- amorphous In-Zn oxide (In:Zn = 1:3), O atom (bonded to 1 In and 3 Zn; 3.80 Å from the defect) at an O vacancy (charge +2; the missing O was bonded to 3 In and 1 Zn; nearest metals In at 2.0 Å, In at 2.2 Å, In at 2.6 Å, Zn at 2.8 Å and Zn at 2.9 Å): DFT (r2SCAN) (remark: such values missed their lab check; a learned potential made the glass; includes a lasting rearrangement of the glass) ¹⁷O NMR quadrupolar coupling parameter C_Q 2.27 MHz, quadrupole asymmetry parameter η 0.17
- organosilicate glass (SiCOH) with one methyl group to each Si (modelled as Si22C22O33H66), reaction Si-O + NH3 → Si-NH2 + H-O of one molecule with one Si-O bond, at one 1.63 Å bond picked as typical, with the attacked Si bonded to 3 O and 1 C, and the leaving O to 2 Si at an angle of 148° to the bond: r2SCAN+rVV10 (remark: this method missed its lab check on reaction energies; the glass is a bond-switching model) change in Gibbs free energy on reaction at 1 bar per gaseous species and 25 °C 1.10 eV, change in Gibbs free energy on reaction at 1 bar per gaseous species and 400 °C 1.69 eV, change in Gibbs free energy on reaction at 1 bar per gaseous species and 900 °C 2.43 eV
- clean (0001) surface of ruthenium, C atom (in C10H24N3W; bonded to N and 3 C; one of 2 alike) of reacted W(NtBu)2(NMe2)2 (split into C10H24N3W (on Ru) and C2H6N (on Ru)), coverage 0.63 per nm²: RPBE ΔSCF on r2SCAN+rVV10 geometries (remark: its lab check passed, but had no case like this; other products may be lower) C 1s core-level binding energy relative to E$_{F}$ (calibrated against one experimental peak) 285.89 eV
- aqueous-phase scission of the silicon–germanium bond in SiH$_{2}$(GeH$_{3}$)-GeH$_{3}$ (a molecular model for SiGe) by HF, 3 further explicit waters, etchant at 1 mol/L, associative path: PBE0-D3(BJ)/SMD//B3LYP-D4 (remark: this method missed its lab check; the change with temperature is unreliable; ωB97M-V's barriers for Ge and SiGe are far above those from measured etch rates) log10 k (Eyring, per bond, k in s⁻¹, 80 °C, 1 M etchant) -2.4
- Ru(EtCp)2 adsorbed on amorphous InGaZnO4 with 6.9 OH per nm², coverage 0.86 per nm², intact: RPBE-D3//r2SCAN+rVV10 (remark: not checked against measurements; one small patch, and a learned potential made the glass; the surface is metastable, as it has a lower form) ΔE$_{ads}$ (negative means binding) -1.20 eV
- bare (100)-oriented silicon surface with asymmetric dimers in a primitive (2×2) pattern, surface Si atom (bonded to 3 Si, and to C of the adsorbate; 0.4 Å below the adsorbate-free surface's top heavy atom) beside intact adsorbed Pt(MeCp)Me3, coverage 0.85 per nm²: r2SCAN+rVV10 (remark: partly dissociated, with a bond stretched by over 18%; at best metastable, as a reacted form is lower) smallest bond length d(Si–Si) 2.35 Å, maximum bond distance r$_{max}$(Si–Si) 2.42 Å, Si–C(ads) bond length 1.94 Å
- formation of SiHI$_{2}$⁺ by gas-phase elimination of atomic H from the rearranged molecular ion SiH$_{2}$I$_{2}$⁺: ωB97M-V//ωB97X-D3(BJ) (remark: not checked against measurements) ΔE$_{diss}$(0 K) 1.74 eV
- HN(CH$_{3}$)$_{2}$ adsorbed on δ-Ni$_{2}$Si(100) (b < a < c setting) with Ni termination: r2SCAN+rVV10//rev-vdW-DF2 (remark: the same calculation in rev-vdW-DF2 missed its lab check) binding energy to the surface (negative if bound) -1.70 eV, energy of formation from CH$_{4}$(g), NH$_{3}$(g) and H$_{2}$(g) 0.42 eV
- amorphous Ga2O3, O atom (bonded to 3 Ga; 3.52 Å from the defect) at an O vacancy (charge +2; the missing O was bonded to 2 Ga; nearest metals Ga at 2.4 Å, Ga at 2.7 Å, Ga at 3.0 Å, Ga at 3.3 Å and Ga at 3.5 Å): HSE06 on r2SCAN geometries (remark: such values missed their lab check; a learned potential made the glass) ¹⁷O NMR quadrupolar coupling parameter C_Q 5.95 MHz
- Si0.5Ge0.5(100)-(2×1), with one H on each dimer atom, etch step (*Ge)2(*GeH)SiH + Cl2(g) → (*Ge)2SiHCl + *GeHCl (Cl2 breaking the Si-Ge dimer bond), at a site where one Si atom starts bonded to H at 1.49, Ge at 2.38, Ge at 2.39, Ge at 2.44 Å, 1.22 nm² cell: r2SCAN+rVV10 (remark: not checked against measurements; one random arrangement of the alloy) energy of adsorption before the reaction step (negative if bound) -0.24 eV, reaction energy from the separated reactants to the product -3.21 eV, product energy relative to the isolated reactants, at the most favourable site found -3.36 eV
- 4H-SiC (space group P63mc), interstitial N next to interstitial O, 4H polytype, charge -1, Cs symmetry, local vibrational mode: the 3rd highest of 5: HSE06 at r2SCAN's lattice (remark: may lie within the host's longitudinal optical band) harmonic wavenumber ν̃ 1055 cm-1
- gas-phase dissociative ionization e⁻ + AsMe2(NHMe) → AsMe2⁺ + NHMe + 2 e⁻: r2SCAN-D4//ωB97X-D3(BJ) (remark: not checked against measurements) thermochemical onset at 0 K 10.37 eV
- one added water molecule (whole or as two hydroxyls) in amorphous Ga-Zn oxide (Ga:Zn = 1:1), at a site beside a void where it rests at charge 0 as two hydroxyls, with O bonded to Ga at 2.01 Å, Zn at 2.10 Å, Ga at 2.14 Å, and O bonded to Ga at 2.01 Å, Zn at 2.04 Å: DFT (r2SCAN) (remark: a learned potential made the glass; not checked against measurements, and a related check on crystals missed; one site in one model) reaction energy for dissociation of the molecule into two hydroxyls -0.26 eV
- thermal ALD of rhodium on Rh(111) with Rh(N,N'-dimethylacetamidinate)(CO)$_{2}$ followed by Zn(C$_{2}$H$_{5}$)$_{2}$, doses: 10 Pa for 2 s then 100 Pa for 10 s, with 5 s purges, Me-amd: N,N'-dimethylacetamidinate: a mean-field microkinetic model on rev-vdW-DF2 (worse than guessing on published processes) (remark: this model missed its lab check; the model has no sink for the precursor's carbon, so any that stays limits growth; unlimited, CVD-like growth from an endless supply of gas, with solid C favoured) net GPC (Rh, 300 °C) 1.3 atoms/nm², net GPC (Rh, 400 °C) 28 atoms/nm²
- TiN(111) capped by 1 ML O in the next-layer N positions, with one in three O bearing H, reaction O-H* + MoOCl4 → O-MoOCl3* + HCl, 0.93 nm² cell: rev-vdW-DF2//r2SCAN+rVV10 (remark: r2SCAN+rVV10 missed its lab check on barriers; a lower path may exist; includes a rearrangement of the surface) activation barrier from the adsorbed state 0.59 eV
- gallium nitride, Mn on the Ga site, net spin 4 μB at charge 0 and 5 μB at charge -1: DD-r2SCAN + one-dimensional multiphonon theory with HSE06 coupling (remark: such values missed their lab check badly, and real capture can be far faster) electron capture cross section by direct multiphonon emission at 300 K for the defect in charge state 0 2.8e-21 cm²
- hexagonal wurtzite AlN containing lanthanum on 16.7% of cation sites, arranged as whole columns along [0001], stress-free, Al40La8N48 cell: HSE06 on r2SCAN+rVV10 geometries (remark: this method missed its lab check) calculated bandgap (counting any defect levels) 3.73 eV
- bare molybdenum(110), MoCl5 adsorbed on a full inhibitor layer of 3-hexyne (bound by hexyne → C6H9* + ½ H2; 3.3 per nm²), less one molecule per cell,, 1.54 nm² cell: transition-state theory on optB88-vdW//r2SCAN+rVV10 (remark: not checked against measurements; with estimated vibrations) k$_{B}$ T² d ln k$_{des}$/dT for molecular desorption at 400 °C 4.32 eV, log10[k$_{des}$,mol (s⁻¹)] at 250 °C -23.6, log10[k$_{des}$,mol (s⁻¹)] at 400 °C -14.3, log10[k$_{des}$,mol (s⁻¹)] at 550 °C -8.4
- bare m-HfO$_{2}$($\bar{1}$11) surface, O atom (bonded to H and C, and to Hf of the surface) of intact adsorbed HCOOH, coverage 0.76 per nm²: r2SCAN on r2SCAN+rVV10 geometries (remark: at best metastable, as a reacted form is lower) ground-state QTAIM charge of O -1.16 e, final-state partial charge on O from Bader analysis, including the charge of the core hole -0.80 e, change in adsorbate Bader electron population from the ground state to the core-hole state (overestimates electron transfer) 0.27
- AlN(10$\bar{1}$0) passivated with one NH$_{2}$ group on every outermost Al and one H atom on every outermost N, band of the C-H stretch of CH3 bonded to N (mixed with the antisymmetric C-H stretch of CH3 bonded to N; the 2nd highest in wavenumber of 3 such; one mode per cell) at the reacting site after the step N-H* + Hf(NMe2)4 → N-Hf(NMe2)3* + HNMe2, 0.9 nm² cell: r2SCAN+rVV10 (remark: the product may have lower forms) average interatomic distance in the bonds that stretch 1.102 Å
- (0001)-oriented β-Si$_{3}$N$_{4}$ with 6.0 NH$_{2}$ and 6.0 NH surface species per nm², band of the rock of NH2 bonded to two Si (one mode per cell) at the reacting site after the step N-MoCl4* + NH3 → N-MoCl3(NH2)* + HCl (earlier: MoCl5 binds at N-H and loses Cl as HCl; one surface proton had also moved), 1.5 nm² cell: r2SCAN+rVV10 (remark: such values missed their lab check in r2SCAN+rVV10; the product may have lower forms; less sure, as it couples to atoms that were held) band position (harmonic approximation) 775 cm-1
- monoclinic HfO2(001) on amorphous SiO2, O atom (bonded to 1 Si at 1.66 Å and 2 Hf at 2.16 to 2.35 Å; 3.1 Å from the defect's centre; 0.4 Å into the monoclinic HfO2 from the interface) at an O vacancy (charge +2; 1.8 Å into the monoclinic HfO2 from the interface) in a stack: hybrid DFT (HSE06) (remark: one small model of the interface; atoms move off their sites) q$_{IAO}$(O) in the ground state -0.88 e
- formation of cyclo[C(CH$_{3}$)(SiCl$_{2}$)CHCHCHCH]* and Cl* from cyclo[C(CH$_{3}$)(SiCl$_{3}$)CHCHCHCH]* on the Si termination of PtSi(011) (lattice constants b < a < c): harmonic transition-state theory on rev-vdW-DF2 (remark: this method missed its lab check on barriers) log10 of the forward rate constant in s⁻¹ at 200 °C 0.3, log10 of the forward rate constant in s⁻¹ at 300 °C 2.6, log10 of the forward rate constant in s⁻¹ at 400 °C 4.3, log10 of the backward rate constant in site⁻¹ s⁻¹ at 300 °C and unit coverages -9.5, log10 of the fraction of gas-phase collisions with the surface that lead to reaction at 300 °C -1.2
- rutile titanium dioxide, titanium–oxygen divacancy, charge -1, spin 1/2, about C1 symmetry, nucleus: Ti with 6 O at 1.84 to 2.15 Å, 3.23 Å from the atom with the most spin: DD-PBE0 on HSE06 geometries (remark: this charge is never the stable one) ⁴⁷Ti isotropic hyperfine coupling constant 0.78 MHz, titanium-47 axial hyperfine parameter b, defined by A∥ = a + 2b -0.14 MHz, C$_{Q}$(⁴⁷Ti) -13.2 MHz, ∫(ρ↑ − ρ↓) dV over the atom's Voronoi cell -0.001 electrons
- the gas-phase dissociative electron attachment e⁻ + NbO(NH2)3 → NbO(NH2)2⁻ + NH2: CCSD(T)//ωB97X-D3(BJ) (remark: not checked against measurements; some of this molecule's thresholds have a large triples correction; a structure keeps a stray imaginary mode) thermochemical onset at 0 K 3.27 eV
- CF on α-cristobalite SiO$_{2}$(101) with 4.9 single silanols per nm², coverage 0.61 per nm², reacted: CHOF (with OH from the surface, on Si): HSE06-D3//r2SCAN+rVV10 (remark: the same calculation in r2SCAN+rVV10 missed its lab check; other products may be lower) reactive adsorption energy relative to the gas-phase molecule (negative = exothermic) -2.12 eV
- non-crystalline In–Ga–Zn oxide with [In]:[Ga]:[Zn] = 2:1:3, O vacancy holding one H (charge 0; as H on metal; the missing O was bonded to 2 In and 2 Zn; nearest metals Zn at 1.9 Å, In at 2.0 Å, Zn at 2.0 Å, In at 2.5 Å and In at 3.5 Å): hybrid DFT (HSE06) (remark: not checked against measurements; a learned potential made the glass; it may ionize in a larger cell) relative energy E$_{rel}$ (zero at the mean of the two neighboring charge states, positive for a never-stable form) 0.30 eV
- an O vacancy in a stack of amorphous HfO2 between Ti3AlC(001) electrodes, 2.1 Å from the electrode's outer plane at interface 2, at a site bonded to 2 Hf + 1 Ti, 7.2×10¹³ per cm²: hybrid DFT (HSE06) (remark: one site in one model; run without spin; not checked against measurements) defect formation energy at the electrode Fermi level, referenced to O$_{2}$ molecules 5.58 eV, energy change on transferring O from this site to an interstitial site within the gate metal (negative if favorable) 1.35 eV, O scavenging energy with this site's O substituting at an already empty C site in the electrode (negative = energy gain) 0.00 eV, segregation energy of this site's O to the nearer interface (negative = segregation favored) 0.29 eV
- gaseous AsOF2⁺, singlet, cation of: difluorooxoarsenic: ωB97X-D3(BJ) Hirshfeld charge on As 1.11 e, Hirshfeld charge on O -0.12 e, Hirshfeld charge on each F atom 0.01 e
- NH adsorbed on Si-terminated TaSi2(10-12): RPBE//rev-vdW-DF2 (remark: the same calculation in rev-vdW-DF2 missed its lab check; the surface itself rearranges) ΔE$_{f}$ [NH$_{3}$(g)/H$_{2}$(g) reference] -0.60 eV
- α-In$_{2}$Se$_{3}$/α-In$_{2}$Se$_{3}$ bilayer (top layer fourfold side up, bottom layer fourfold side down, stacking AbBcA BaCcB), at -4% biaxial strain, sites lettered from the bottom, anions in capitals: optB86b-vdW (remark: not checked against measurements; a layer's own planes slip at some shifts, so it may keep its form only by symmetry) electrostatic potential difference (vacuum above minus vacuum below) 20.6 mV, interlayer shear frequency ω$_{S}$ in the rigid-layer model 11.5 cm-1, interlayer breathing mode of rigid layers 21.0 cm-1, change in average atomic-site electrostatic potential from the bottom layer to the top layer 21.5 mV
- reaction Mo(NH2)(Cp)* → Mo(NH2)* + (Cp)* on Mo/N-terminated β-Mo2N(001): RPBE//rev-vdW-DF2 (remark: DFT didn't follow the whole path) activation energy (E$_{a}$) relative to the adsorbed reactant state 1.70 eV